Within PBE, Zn₄MgSSe₄ (R3m) is found to have an a of 4.041 Å, a c-axis length of 49.71 Å, a mass density of 4.490 g/cc, an average nearest-neighbour interatomic distance of 2.454 Å and a min. internuclear distance of 2.354 Å. Al substituting for Zn in PbZnO2 (P4/nmm) (under +2% of biaxial strain in the (001) plane (on the ordered crystal's own axes), 12.5% Al) was studied in PBEsol, where its a equals 4.060 Å, its c-axis length equals 8.787 Å, its mean dopant-site bond length (CN = 4) equals 1.860 Å and its relative change in volume per atom equals 0.554 %. SnCuO₂ (P4mm) was studied in PBE+D3(BJ), where its a equals 3.859 Å, its mass density equals 5.885 g/cc and its average nearest-neighbour interatomic distance equals 2.035 Å. When CsBr (Fm-3m) is measured, a = 7.23 Å (β, rock-salt). When CsBr (CsCl type, Pm-3m) is measured, the density is 4.44 g/cm³ (293 K). Within PBEsol, rocksalt CsBr (Fm3̄m) is found to have an a of 7.201 Å, a mass density of 3.785 g/cc, an average nearest-neighbour interatomic distance of 3.601 Å and a mean Br–neighbor distance (6 nearest neighbors) of 3.601 Å. Within PBEsol, CrMo₃N₄ (P6̄m2) is found to have an a of 2.789 Å and a c-axis length of 11.08 Å. NbSiC2 (R3m) was studied in PBE, where its a equals 3.207 Å and its c-axis length equals 16.71 Å. A carbon-for-nitrogen substitution (next to 1 Nb and 5 Ta) in NbTa₂N₃ (Cm) (11.1% C) was studied in PBEsol, where its a equals 7.655 Å, its lattice parameter b equals 2.939 Å, its c-axis length equals 5.836 Å, its mean dopant-site bond length (CN = 6) equals 2.217 Å and its relative change in volume per atom equals 0.517 %. Measurements on MoTe2 (P63/mmc) find a = 3.52, c = 13.97 Å (hexagonal). 2H-MoTe2 (P63/mmc) was studied in rev-vdW-DF2, where its a equals 3.534 Å and its c-axis length equals 14.06 Å. Within r2SCAN, Cu substituting for Mg (site 3 of 3) in Mg2ZnO3 (P-6m2) (1 in 16) is found to have an a of 3.483 Å, a c-axis length of 12.66 Å, a mean dopant-site bond length (CN = 5) of 2.059 Å and a relative change in volume per atom of 0.021 %. Within PBE, Ta substituting for Mo (site 3 of 3) in W2Mo5 (C2/m) (1 in 20) is found to have an a of 9.500 Å, a lattice parameter b of 4.494 Å, a c-axis length of 5.260 Å, a mean dopant-site bond length (CN = 8) of 2.767 Å and a relative change in volume per atom of 0.444 %. Within PBEsol, SiCO₄ (C222₁) is found to have an a of 6.256 Å, a lattice parameter b of 6.260 Å and a c-axis length of 6.225 Å. As substituting for Te in Zn4SSe2Te (Pmm2) (1 in 4) was studied in PBEsol, where its a equals 3.988 Å, its lattice parameter b equals 3.945 Å, its c-axis length equals 11.44 Å, its mean dopant-site bond length (CN = 4) equals 2.407 Å and its relative change in volume per atom equals -1.835 %. Within PBEsol, Al substituting for Co (site 7 of 7) in Rh2Co7Ag3 (P3m1) (4.76% Al) is found to have an a of 2.630 Å, a c-axis length of 25.47 Å, a mean dopant-site bond length (CN = 12) of 2.649 Å and a relative change in volume per atom of 0.547 %. Within PBEsol, ScHfSi (P63/mmc) is found to have an a of 4.660 Å, a c-axis length of 5.726 Å, a mass density of 7.756 g/cc, an average nearest-neighbour interatomic distance of 2.748 Å and a min. internuclear distance of 2.691 Å. TaNbCo4 (F-43m) was studied in PBEsol, where its a equals 6.638 Å. S substituting for Cl in hexagonal LaCl3 (P63/m) (1 in 18) was studied in PBE, where its a equals 7.620 Å, its c-axis length equals 4.374 Å, its mean dopant-site bond length (CN = 11) equals 3.297 Å and its relative change in volume per atom equals 0.629 %. AlInAsSb (Pmm2) was studied in PBEsol, where its a equals 4.340 Å, its lattice parameter b equals 4.297 Å, its c-axis length equals 6.113 Å, its mass density equals 4.930 g/cc, its average nearest-neighbour interatomic distance equals 2.584 Å and its mean In–neighbor distance (4 nearest neighbors) equals 2.714 Å. A cadmium-for-indium substitution (next to 1 As and 3 Sb) in In₃PAsSb (P3m1) (1 in 12) was studied in PBEsol, where its a equals 4.316 Å, its c-axis length equals 10.82 Å, its mean dopant-site bond length (CN = 4) equals 2.704 Å and its relative change in volume per atom equals -0.747 %. An antimony-for-lead substitution in PbLa₂S₄ (I4̄2d) (1 in 4) was studied in PBE, where its a equals 8.848 Å, its c-axis length equals 8.840 Å, its mean dopant-site bond length (CN = 8) equals 3.122 Å and its relative change in volume per atom equals 1.046 %. Within PBE+D3(BJ), a cadmium-for-indium substitution in ordered In₀.₅Ga₀.₅S (P6̄m2) (25% Cd) is found to have an a of 3.742 Å, a c-axis length of 15.50 Å, a mean dopant-site bond length (CN = 4) of 2.547 Å and a relative change in volume per atom of -1.049 %. As substituting for S (site 2 of 7) in Mo4S7Se (Pm) (7.14% As) was studied in PBE+D3(BJ), where its a equals 5.503 Å, its lattice parameter b equals 3.179 Å, its c-axis length equals 12.00 Å, its mean dopant-site bond length (CN = 3) equals 2.517 Å and its relative change in volume per atom equals -0.381 %. C substituting for N (site 5 of 6) in GaAlN2 (P3m1) (16.7% C) was studied in PBE, where its a equals 3.177 Å, its c-axis length equals 15.81 Å, its mean dopant-site bond length (CN = 4) equals 2.020 Å and its relative change in volume per atom equals 2.852 %. Zn₂MgO₃ (P3m1) was studied in LDA, where its a equals 3.194 Å, its c-axis length equals 7.774 Å, its mass density equals 4.909 g/cc, its average nearest-neighbour interatomic distance equals 1.948 Å and its min. internuclear distance equals 1.943 Å. An antimony-for-silicon substitution (site 1 of 3) in 6H-SiC (5.56% Sb) was studied in PBE, where its a equals 3.120 Å, its c-axis length equals 15.32 Å, its mean dopant-site bond length (CN = 4) equals 2.100 Å and its relative change in volume per atom equals 2.545 %. Within PBE, Mo₄Nb₃ (C2/m) is found to have an a of 10.23 Å, a lattice parameter b of 3.209 Å, a c-axis length of 7.181 Å, a mass density of 9.420 g/cc, an average nearest-neighbour interatomic distance of 2.758 Å and an angle between the a and c axes of the conventional cell of 97.87 deg. A nitrogen-for-carbon substitution (next to 6 Nb) in Nb₃ZrC₄ (R3̄m) (1 in 16) was studied in PBEsol, where its a equals 3.181 Å, its c-axis length equals 31.15 Å, its mean dopant-site bond length (CN = 6) equals 2.270 Å and its relative change in volume per atom equals -0.189 %. Within r2SCAN, AlCuRuNb (Pmmm) is found to have an a of 3.097 Å, a lattice parameter b of 4.248 Å and a c-axis length of 4.402 Å. A niobium-for-aluminum substitution in B2 RuAl (Pm3̄m) (12.5% Nb) was studied in r2SCAN, where its a equals 3.007 Å, its mean dopant-site bond length (CN = 8) equals 2.636 Å and its relative change in volume per atom equals 2.520 %. Within PBEsol, an arsenic-for-silicon substitution (site 3 of 4) in ordered TiSi₀.₈₇₅Ge₀.₁₂₅ (C2/m) (1 in 14) is found to have an a of 8.647 Å, a lattice parameter b of 7.192 Å, a c-axis length of 8.384 Å, a mean dopant-site bond length (CN = 12) of 2.799 Å and a relative change in volume per atom of 1.757 %. Within PBE, a tantalum-for-tin substitution (site 2 of 2) in Sn₂ZnCdSb₄ (I4̄) (1 in 8) is found to have an a of 6.509 Å, a c-axis length of 12.91 Å, a mean dopant-site bond length (CN = 4) of 2.714 Å and a relative change in volume per atom of -0.765 %. An indium-for-cadmium substitution in defect chalcopyrite Al₂CdS₄ (I4̄) (1 in 5) was studied in PBEsol, where its a equals 5.587 Å, its c-axis length equals 10.04 Å, its mean dopant-site bond length (CN = 4) equals 2.654 Å and its relative change in volume per atom equals 1.510 %. Within PBEsol, B₄N₃P (P3m1) is found to have an a of 2.690 Å, a c-axis length of 9.117 Å, a mass density of 3.379 g/cc, an average nearest-neighbour interatomic distance of 1.607 Å and a min. internuclear distance of 1.560 Å.